DFT results

Within r2SCAN, Sc3O (P6_322) (+1% biaxial strain in the (0001) plane) is found to have a calculated VBM–CBM gap of 0.00 eV. Within r2SCAN, NiIr5 (Cmmm) (+2% biaxial strain in the (001) plane) is found to have a density of states within about 0.2 eV of the Fermi energy of 1.228 states/eV per atom, a total energy per atom referenced to zero strain of 16.54 meV per atom and a mean biaxial stress (tension positive) of 9.358 GPa. Within PBEsol, MgHg2Zn3Se6 (Pmm2) (at 2 GPa) is found to have an atomic volume of 24.2 Å³ per atom. Within MACE-MPA-0 (machine-learned potential), LaAg2BiS4 (P2/m) is found to have an enthalpy of formation of -0.79 eV per atom. Within r2SCAN, Ag2HgGeSe2Te2 (Ama2) is found to have a density of states within about 0.4 eV of the Fermi energy of 0.336 states/eV per atom and a ΔE vs. Fmm2 order of 77.08 meV per atom. Ba2HFBr2 (P-4m2) was studied in HSE06, where its enthalpy of formation equals -2.47 eV per atom. Within SevenNet-l3i5 (machine-learned potential), Fe3ZnCd2 (P4/mmm) is found to have an elastic stiffness c44 of 68.05 GPa, an isotropic Poisson ratio (VRH) of 0.351, a polycrystalline longitudinal elastic wave velocity vl of 4.506 km s⁻¹, a polycrystalline transverse sound velocity of 2.161 km s⁻¹ and a θD from the mean sound velocity of 294.3 K. SiBr4 (silicon tetrabromide) (I-43m) was studied in r2SCAN, where its hole effective mass (harmonic mean over directions) equals 2.051 m_0. A freestanding sheet of ZnCl2 (zinc chloride) (-0.75% biaxial strain in its plane) was studied in PBEsol, where its electron affinity equals 3.02 eV. LaCo12B6 (R-3m) was studied in r2SCAN (remark: doubtful), where its elastic stiffness c44 equals 128.5 GPa, its isotropic Poisson ratio (VRH) equals 0.259, its polycrystalline longitudinal elastic wave velocity vl equals 6.864 km s⁻¹, its polycrystalline transverse sound velocity equals 3.914 km s⁻¹ and its θD from the mean sound velocity equals 601.5 K. Within PBEsol+DMFT, MoSnS2Te2 (P-3m1) is found to have a largest long-lived d-shell local moment in the paramagnetic state of 0.077 Bohr magnetons, an instantaneous d-shell moment (maximum over sites) of 1.773 Bohr magnetons and a quasiparticle mass enhancement 1/Z of 1.052. NaHgSe (C2/m) (-1% uniaxial strain along [001]) was studied in r2SCAN, where its hole effective mass (harmonic mean over directions) equals 0.500 m_0. C12H12N2Te2 (P-1) (at 8 GPa) was studied in r2SCAN+D3(BJ), where its hole effective mass (harmonic mean over directions) equals 0.734 m_0. Within LDA, Na3TaSe4 (I-42m) is found to have an atomic volume of 30.2 Å³ per atom. Within SevenNet-0+D3(BJ) (machine-learned potential), CdZn3O4 (R-3m) is found to have a GH of 45.29 GPa, a polycrystalline Young's modulus (Hill) of 125.1 GPa, an elastic stiffness c11 of 241.8 GPa, an elastic stiffness c12 of 151.1 GPa, an elastic stiffness c13 of 134.3 GPa and an elastic stiffness c33 of 262.6 GPa. NaCu3ZrSe2S2 (Cmm2) was studied in r2SCAN0+SOC, where its calculated VBM–CBM gap equals 3.51 eV. Within r2SCAN, Re5Fe (Cmmm) (on the lattice of Mn5Fe) (remark: doubtful: two programs disagree under PBEsol) is found to have a mean nearest-neighbour (NN) spacing of 2.583 Å and a Re-site bond length averaged over the 12 nearest neighbours of 2.644 Å. Within HSE06, Ba2SrP2O8 (R-3m) is found to have an enthalpy of formation of -3.06 eV per atom. Within PBEsol, ScInPo2 (P-3m1) is found to have a density of states within about 0.2 eV of the Fermi energy of 0.191 states/eV per atom, an average Fermi velocity of 5.115 10⁵ m/s, a GH of 18.09 GPa, a polycrystalline Young's modulus (Hill) of 46.46 GPa, an elastic stiffness c11 of 52.44 GPa and an elastic stiffness c12 of 22.51 GPa. Zr2O (P-3m1) was studied in r2SCAN, where its atomic volume equals 16.1 Å³ per atom. Within PET-OMat-S (machine-learned potential), Cu2AuGaSe4 (I-42m) is found to have an atomic volume of 22.9 Å³ per atom. Within PET-OMAD-S (machine-learned potential), Pt3AuCd4 (P4/mmm) is found to have a GH of 41.71 GPa, a polycrystalline Young's modulus (Hill) of 114.0 GPa, an elastic stiffness c11 of 197.4 GPa, an elastic stiffness c12 of 98.65 GPa, an elastic stiffness c13 of 128.0 GPa and an elastic stiffness c33 of 180.3 GPa. Mg5FeNi2O8 (P4/mmm) was studied in MACE-MPA-0 (machine-learned potential) (remark: not the ground state), where its B0 equals 136 GPa. MnRe2O8 (manganese(II) perrhenate) (P-3m1) (+1.5% biaxial strain in the (0001) plane) was studied in OFR2 (remark: not the ground state), where its largest single-site spin moment (m_max) equals 4.414 Bohr magnetons.